Calculated properties

β-Si₃N₄ (0001) slab with 6.0 surface NH₂ and 6.0 surface NH per square nanometer, etch step (*N)Si(OH)3 + H2O(g) + NH3(g) → *NH + NH3(g) + Si(OH)4(g) (H2O breaking the last Si-N back bond, with NH3 as the proton's relay; once the site has reacted with 2 H2O), periodic surface cell, 1.50 nm² in area / HSE06-D3(BJ)//r2SCAN+rVV10 (remark: not checked against measurements) / reaction energy ΔE = E(separated products) − E(separated reactants) 0.00 eV
GeSe in non-crystalline form, reaction Ge-Ge + HCl → Ge-Cl + H-Ge of one molecule with one Ge-Ge bond, selected Ge–Ge bond, r = 2.6 Å, low TS energy, attacked Ge bound to 3 Se and 1 Ge, leaving Ge bound to 2 Se and 1 Ge at 92° and 93° to the bond / r2SCAN+rVV10 (remark: this method missed its lab check on reaction energies; a learned potential made the glass; the attacked bond doesn't fully break) / overall reaction energy from the free gas molecule and guest-free glass to the product (negative if downhill) 0.29 eV